Simulation summary

We ran vdW-DF-cx on the FeCaPN (100) surface (space group P4/nmm, tetragonal) (film thickness 7.3 Å) (remark: doubtful: it includes the strain energy of another functional's geometry) and found that its surface energy is 2.17 J m⁻². When PtPd$_{7}$Co (space group Imm2, orthorhombic) is calculated with EAM (force field), the V/N is 14.3 Å³ per atom. We ran r2SCAN+D3(BJ) on Se$_{3}$S$_{5}$ (space group P1, triclinic) and found that its V/N is 26.3 Å³ per atom. We ran PET-OMat-S (machine-learned potential) on Tb$_{2}$B$_{2}$C$_{3}$ (space group Cmmm, orthorhombic) and found that its E$_{form}$ is -0.35 eV atom⁻¹. When the point defect V$_{Ir}^{×}$ (site 2 of 3) in Sn$_{3}$ZnIr$_{4}$Sr$_{2}$ (space group P-4m2, tetragonal) (30-atom supercell, elemental reference states) is calculated with PET-OMat-S (machine-learned potential), the defect formation energy is 0.51 eV. We ran HSE12 on a 2D form of O3-nickel(IV) oxide (2 layers thick) and found that its electron effective mass m* is 0.77 m₀. We ran DFT-r2SCAN on Ti$_{2}$WSi$_{2}$C$_{5}$ (space group R3m, rhombohedral) and found that its unit-cell edge length a is 3.178 angstrom and its c is 40.96 angstrom. When Ge substituting for In in Ti3In (space group Pm-3m) (1 in 8) is calculated with PET-MAD-S 1.6 (machine-learned potential), the ΔE$_{sub}$ is -1.13 eV. When the point defect Hf$_{Ta}$ in NiTa$_{3}$ (space group Pm-3n, cubic) (1/24 substitution) is calculated with DFT-r2SCAN, the near-Fermi-level density of states (DOS, window half-width ≈ 0.4 eV) is 0.910 states/eV per atom. When a (10-10) film of BaCa3Pd (about 14 Å thick (on the ordered crystal's own axes)) is calculated with DFT-PBEsol, the near-Fermi-level density of states (DOS, window half-width ≈ 0.2 eV) is 0.975 states/eV per atom. When a 2D form of SnNbHfS$_{6}$ (space group P312, trigonal) (2 layers thick) is calculated with WC, the computed band gap is 0.00 eV. We ran DFT-PBEsol on the point defect Mo$_{Si}$ in chalcopyrite magnesium silicon diphosphide (1/16 substitution) and found that its total spin magnetic moment of the cell is 2 μB and its maximum local spin moment is 1.023 μB. We ran DFT (LDA) on the point defect Cu$_{In}^{×}$ in InCuCa (space group P31m, trigonal) (27-atom supercell, elemental reference states) (remark: doubtful: it includes the strain energy of another functional's geometry) and found that its defect formation energy is 1.39 eV. When YFrS$_{2}$ (space group R-3m, rhombohedral) is calculated with PET-MAD-S 1.6+D3(BJ) (machine-learned potential), the V/N is 29.7 Å³ per atom. We ran DFT-r2SCAN on Sb substituting for Se (next to 2 Nb and 1 Rh) in RhNbSe2Te2 (space group Pm) (1 in 8) and found that its near-Fermi-level density of states (DOS, window half-width ≈ 0.4 eV) is 0.253 states/eV per atom. We ran DFT-PBEsol on the AgYS$_{2}$ (100) surface (space group C2, monoclinic) (film thickness 13.3 Å) and found that its surface energy is 0.56 J m⁻².